First-principles data

DFT-r2SCAN predicts that a (010) slab of CsCuZrSe$_3$ (space group No. 63) has a surface energy per unit area of 0.3 J m⁻².

r2SCAN+rVV10 predicts that a (103) slab of PrNi$_2$Sn$_2$ (space group No. 139) (no spin) has a surface energy per unit area of 1.0 J m⁻².